(100) face of bare copper, ordered monolayer of the amine C18H39N (R-NH2 → RNH2*, R = octadecyl), coverage 5.26 molecules nm⁻², 2 per surface cell
functional: rev-vdW-DF2
remark: this kind of calculation missed its lab check; such tilts were far too large; not every molecule is bonded to the surface
mean chain tilt from the substrate normal: 23.5 °